Calculated properties

Compound & Space group & Case & Theory & Remark & Result \\
\hline
HgCdO$_2$ & #166 & Hg$_{\mathrm{Cd}}$ defect, in equilibrium with the host's decomposition products & r²SCAN with HSE06 band edges & - & formation energy (charge +1, Fermi level at VBM) 0.31 eV; formation energy (charge 0, Fermi level at VBM) 0.64 eV \\
MnAu$_2$(110) & #139 & MnAu$_2$ termination above MnAu$_2$ & r2SCAN & - & Δz of surface Au (positive away from the slab center) 0.02 angstrom; Δz of surface Mn (positive away from the slab center) -0.01 angstrom \\
wurtzite GaN & #186 & F$_{\mathrm{N}}$ defect & r2SCAN & - & (0/2+) defect level above the top of the valence band 2.09 eV \\
Mg$_4$TeSe$_3$ & #160 & Se$_{\mathrm{i}}$ defect & r²SCAN+rVV10 with HSE06 band edges & further charges may be stable & (1-/0) defect level above the top of the valence band 2.00 eV; (1-/0) defect level below the bottom of the conduction band 0.46 eV; (2-/1-) defect level above the top of the valence band 2.04 eV; (2-/1-) defect level below the bottom of the conduction band 0.41 eV \\
VPt$_8$(100) & #139 & Pt termination above 2 Pt & r2SCAN & - & average surface stress (f$_{xx}$ + f$_{yy}$)/2 (positive in tension) 3.2 N/m \\
CdSO4·H2O & P21/c & O vacancy, site 4e at 0.28 0.1 0.23, in the growth that favours it most & r²SCAN with HSE06 band edges & further charges may be stable & formation energy (charge +2, Fermi level at VBM) -2.87 eV; formation energy (charge 0, Fermi level at VBM) 2.09 eV \\
HfZrO$_4$ & #115 & Zr$_{\mathrm{i}}$ defect & HSE06 & further charges may be stable & (0/1+) defect level above the top of the valence band 4.49 eV; (0/1+) defect level below the bottom of the conduction band 1.47 eV \\
Ca3VN3 & Cmcm & O on N's site, site 8g at 0.19 0.62 0.25 & r²SCAN with HSE06 band edges & - & 0–0 transition energy for hole capture starting from charge state 0 1.30 eV; relaxation energy E$_{rel}$ (hole capture, initial charge 0) 0.50 eV; mean phonon energy E$_{ph}$ for capture of a hole by the 0 charge state 66 meV; lower-bound Huang-Rhys factor for capture of a hole by the defect with charge 0 7.6; classical barrier for nonradiative hole capture in charge state 0 0.32 eV; peak emission energy E$_{em}$ for hole capture at charge 0 (if radiative) 0.80 eV \\
Ba$_4$S$_3$ & #166 & - & r²SCAN+rVV10 & - & nearest-neighbour Ba–S distance 3.13 angstrom \\
fluoborite (Mg$_3$(BO$_3$)F$_3$) & - & Va$_{\mathrm{F}}$ defect & HSE06 & - & (0/1+) defect level above the top of the valence band 5.16 eV; (0/1+) defect level below the bottom of the conduction band 2.43 eV; (1-/0) defect level above the top of the valence band 6.42 eV; (1-/0) defect level below the bottom of the conduction band 1.17 eV \\
rhombohedral Bi2Se3 & R-3m & Se on Bi's site, in the growth that favours it most & r²SCAN+rVV10 with HSE06 band edges & further charges may be stable & energy of defect formation with the Fermi level at the gap centre 0.94 eV \\
YGe$_3$(010) & #63 & 2 Ge termination above 2 Ge & r2SCAN & - & work function Φ 4.68 eV \\
Li$_2$CaGeO$_4$(100) & #121 & 2 O termination above Li$_2$CaGe, from the bulk band edges & HSE06 & - & IP 8.83 eV \\
Be$_2$Ge$_2$As$_3$P(11-1) & #5 & GeAs termination above BeAs and, on the other side, As termination above BeGe & r2SCAN & - & mean specific surface energy 0.96 J/m^2; onset of empty surface states below the bulk CB edge 0.52 eV; azimuthally averaged mean surface stress (tensile > 0) 0.6 N/m \\
(Al$_{0.979}$Lu$_{0.021}$)$_2$O$_3$ & #167 & disordered solid solution & r2SCAN & - & average Al–O nearest-neighbor distance 1.92 angstrom; average Lu–O nearest-neighbor distance 2.14 angstrom \\
monoclinic ZrO2 & P21/c & Ga on Zr's site next to Mg on Zr's site & PBE0 & the host may rearrange around Ga_Zr–Mg_Zr(0); the host may rearrange around Ga_Zr–Mg_Zr(-1) & (1-/0) defect level above the top of the valence band 1.33 eV \\